Calculated properties

| formula | space group | system | method | result |
|---|---|---|---|---|
| indium telluride (In₂Te) | P3̄m1, No. 164 | - | Eliashberg theory (on r2SCAN's linear response, with PBEsol's spin-orbit correction) | electronic heat capacity coefficient calculated with r2SCAN, after any correction for spin-orbit interaction 3.23 mJ/(mol K²); anisotropic Migdal–Eliashberg critical temperature T_c (r²SCAN, SOC-corrected where applicable) 1.0 K; λ 0.57; isotropic Migdal–Eliashberg critical temperature 1.0 K; clean-limit London penetration depth (r2SCAN, with any spin-orbit correction) 56 nm; r2SCAN superconducting coherence length in the clean limit, including any spin-orbit correction 819 nm |
| yttrium boride (YB) | R3̄m, No. 166 | - | r2SCAN with the coupling to phonons | electronic heat capacity coefficient calculated with r2SCAN, after any correction for spin-orbit interaction 7.35 mJ/(mol K²) |
| V3Al2C | P4132 | - | r2SCAN with the coupling to phonons | electronic heat capacity coefficient calculated with r2SCAN, after any correction for spin-orbit interaction 10.52 mJ/(mol K²) |
| sodium copper sulfide (NaCu₄S₄) | P3̄m1, No. 164 | - | r2SCAN with the coupling to phonons | electronic heat capacity coefficient calculated with r2SCAN, after any correction for spin-orbit interaction 6.30 mJ/(mol K²) |
| scandium zirconium nitride (Sc₄ZrN₅) | I4/mmm, No. 139 | - | r2SCAN with the coupling to phonons | electronic heat capacity coefficient calculated with r2SCAN, after any correction for spin-orbit interaction 4.04 mJ/(mol K²) |
| strontium gallium silicide (Sr₄GaSi₃) | Pmm2, No. 25 | - | r2SCAN with the coupling to phonons | electronic heat capacity coefficient calculated with r2SCAN, after any correction for spin-orbit interaction 5.36 mJ/(mol K²) |
| Sb₂Sc₃Se | Immm, No. 71 | - | Eliashberg theory (on r2SCAN's linear response, with PBEsol's spin-orbit correction) | electronic heat capacity coefficient calculated with r2SCAN, after any correction for spin-orbit interaction 6.28 mJ/(mol K²); anisotropic Migdal–Eliashberg critical temperature T_c (r²SCAN, SOC-corrected where applicable) 0.0 K; λ 0.24; T_c (iso. Eliashberg, r2SCAN, incl. any SOC correction) 0.0 K; λ_ep⟨(ħω)²⟩ in r²SCAN, including any correction for spin–orbit coupling 100 meV²; r2SCAN logarithmically averaged phonon energy ħω_log, with the spin-orbit coupling correction if any 18.2 meV |
| COTi₄ | I4₁md, No. 109 | - | r2SCAN with the coupling to phonons | electronic heat capacity coefficient calculated with r2SCAN, after any correction for spin-orbit interaction 6.72 mJ/(mol K²) |
| YAlC | Cmcm | - | r2SCAN with the coupling to phonons | electronic heat capacity coefficient calculated with r2SCAN, after any correction for spin-orbit interaction 1.01 mJ/(mol K²) |
| YAu₂Zn₃ intermetallic | P6/mmm, No. 191 | - | Eliashberg theory (on r2SCAN's linear response, with PBEsol's spin-orbit correction) | electronic heat capacity coefficient calculated with r2SCAN, after any correction for spin-orbit interaction 11.46 mJ/(mol K²); anisotropic Migdal–Eliashberg critical temperature T_c (r²SCAN, SOC-corrected where applicable) 4.4 K; λ 0.86; isotropic Migdal–Eliashberg critical temperature 3.8 K; relative spread of the superconducting gap over the Fermi surface (r2SCAN, with any SOC correction) 82 %; clean-limit London penetration depth (r2SCAN, with any spin-orbit correction) 60 nm |
| scandium oxide (Sc₅O₇) | C2/m, No. 12 | spin-orbit: if heavy | r2SCAN with the coupling to phonons | electronic heat capacity coefficient calculated with r2SCAN, after any correction for spin-orbit interaction 5.05 mJ/(mol K²) |
| Pd₂In₃ intermetallic | P3̄m1, No. 164 | - | r2SCAN with the coupling to phonons | electronic heat capacity coefficient calculated with r2SCAN, after any correction for spin-orbit interaction 3.94 mJ/(mol K²) |
| yttrium zinc sulfide (Y₄ZnS₃) | I4/mmm, No. 139 | - | r2SCAN with the coupling to phonons | electronic heat capacity coefficient calculated with r2SCAN, after any correction for spin-orbit interaction 6.56 mJ/(mol K²) |
| SrLa5In6 | Immm | - | r2SCAN with the coupling to phonons | electronic heat capacity coefficient calculated with r2SCAN, after any correction for spin-orbit interaction 22.67 mJ/(mol K²) |
| vanadium gallium carbide (V₅Ga₂C₃) | R3̄m, No. 166 | - | r2SCAN with the coupling to phonons | electronic heat capacity coefficient calculated with r2SCAN, after any correction for spin-orbit interaction 14.17 mJ/(mol K²) |
| hafnium aluminum germanide (Hf₂AlGe₃) | Amm2, No. 38 | - | Eliashberg theory (on r2SCAN's linear response, with PBEsol's spin-orbit correction) | electronic heat capacity coefficient calculated with r2SCAN, after any correction for spin-orbit interaction 3.86 mJ/(mol K²); anisotropic Migdal–Eliashberg critical temperature T_c (r²SCAN, SOC-corrected where applicable) 0.0 K; λ 0.24; isotropic Migdal–Eliashberg critical temperature 0.0 K; λ_ep⟨(ħω)²⟩ in r²SCAN, including any correction for spin–orbit coupling 101 meV²; r2SCAN logarithmically averaged phonon energy ħω_log, with the spin-orbit coupling correction if any 16.7 meV |
| Ti3RhC2 | P63/mmc | - | r2SCAN with the coupling to phonons | electronic heat capacity coefficient calculated with r2SCAN, after any correction for spin-orbit interaction 5.61 mJ/(mol K²) |
| BaMg₅Sn₂ intermetallic | Immm, No. 71 | - | Eliashberg theory (on r2SCAN's linear response, with PBEsol's spin-orbit correction) | electronic heat capacity coefficient calculated with r2SCAN, after any correction for spin-orbit interaction 6.21 mJ/(mol K²); anisotropic Migdal–Eliashberg critical temperature T_c (r²SCAN, SOC-corrected where applicable) 0.0 K; λ 0.28; isotropic Migdal–Eliashberg critical temperature 0.0 K; λ_ep⟨(ħω)²⟩ in r²SCAN, including any correction for spin–orbit coupling 91 meV²; r2SCAN logarithmically averaged phonon energy ħω_log, with the spin-orbit coupling correction if any 14.2 meV |
| Zr6CoAs2 | P-62m | - | r2SCAN with the coupling to phonons | electronic heat capacity coefficient calculated with r2SCAN, after any correction for spin-orbit interaction 23.43 mJ/(mol K²) |
| hafnium zirconium carbide (HfZr₃C₄) | Pm3̄m, No. 221 | - | Eliashberg theory (on r2SCAN's linear response, with PBEsol's spin-orbit correction) | electronic heat capacity coefficient calculated with r2SCAN, after any correction for spin-orbit interaction 2.25 mJ/(mol K²); anisotropic Migdal–Eliashberg critical temperature T_c (r²SCAN, SOC-corrected where applicable) 0.0 K; λ 0.17; isotropic Migdal–Eliashberg critical temperature 0.0 K; λ_ep⟨(ħω)²⟩ in r²SCAN, including any correction for spin–orbit coupling 437 meV²; r2SCAN logarithmically averaged phonon energy ħω_log, with the spin-orbit coupling correction if any 41.1 meV |
| MgPd₂In₃ intermetallic | Cmcm, No. 63 | - | r2SCAN with the coupling to phonons | electronic heat capacity coefficient calculated with r2SCAN, after any correction for spin-orbit interaction 3.50 mJ/(mol K²) |
| Al₃S₂Se₂ | C2/m, No. 12 | - | r2SCAN with the coupling to phonons | electronic heat capacity coefficient calculated with r2SCAN, after any correction for spin-orbit interaction 4.66 mJ/(mol K²) |
| Ba2TaNb4O9 | P4/mmm | - | Eliashberg theory (on r2SCAN's linear response, with PBEsol's spin-orbit correction) | electronic heat capacity coefficient calculated with r2SCAN, after any correction for spin-orbit interaction 6.25 mJ/(mol K²); anisotropic Migdal–Eliashberg critical temperature T_c (r²SCAN, SOC-corrected where applicable) 1.8 K; λ 0.22; isotropic Migdal–Eliashberg critical temperature 0.0 K; λ_ep⟨(ħω)²⟩ in r²SCAN, including any correction for spin–orbit coupling 373 meV²; r2SCAN logarithmically averaged phonon energy ħω_log, with the spin-orbit coupling correction if any 32.5 meV |
| TiIn3 | I4/mmm | - | r2SCAN with the coupling to phonons | electronic heat capacity coefficient calculated with r2SCAN, after any correction for spin-orbit interaction 5.09 mJ/(mol K²) |